First-principles data

Task: estimate the r2SCAN result for monoclinic LiIn$_{2}$Te$_{3}$I [Cm, No. 8].
Answer: CBM effective mass 0.26 mₑ

Task: estimate the SevenNet-0+D3(BJ) (machine-learned potential) result for rhombohedral Sr$_{3}$Sc$_{4}$O$_{9}$ [R3, No. 146].
Answer: E$_{f}$ -3.4 eV/atom

Task: estimate the r2SCAN result for monoclinic Sc$_{2}$In$_{2}$Sb$_{3}$F$_{3}$ [C2, No. 5].
Answer: E$_{f}$ -1.7 eV/atom

Task: estimate the v2-sregTM result for rhombohedral Hf$_{3}$Co$_{4}$Al [R-3m, No. 166].
Answer: mean density of states in a window of roughly ±0.2 eV centred on E$_{F}$ 0.295 states/eV per atom, spin polarisation in the vicinity of the Fermi level 91.93 % and highest spin magnetic moment among all atomic sites 1.098 μ_B

Task: estimate the r2SCAN result for tetragonal BaLu$_{2}$PdO$_{5}$ [P4/mbm, No. 127].
Answer: E$_{f}$ -3.0 eV/atom

Task: estimate the EAM (force field) result for trigonal CoAu$_{4}$Cu$_{5}$ [P3m1, No. 156].
Answer: bulk elastic modulus 144 GPa

Task: estimate the HSE06 result for rhombohedral H$_{6}$FeO$_{3}$F$_{3}$ [R3m, No. 160] (remark: not the ground state).
Answer: calculated electronic band gap 4.6 eV

Q: What does r2SCAN give for rhombohedral CdGaPSe [R3m, No. 160]?
A: The orientationally averaged effective hole mass (harmonic average) is 0.220 mₑ, the modulus of rigidity (Hill average) is 31.78 GPa, the polycrystalline Young's modulus (Hill) is 82.19 GPa, the C$_{11}$ is 108.6 GPa and the C$_{12}$ is 39.36 GPa.